Calculated properties

ilmenite-type CdSnO<sub>3</sub> ((0001) in-plane biaxial strain of -1.5%, no out-of-plane cell relaxation) was studied in DFT-PBEsol, where its mean nearest-neighbour (NN) spacing equals 2.073 Å, its min. O–1NN distance equals 2.041 Å and its longest center-to-vertex distance in the O coordination polyhedron equals 2.203 Å.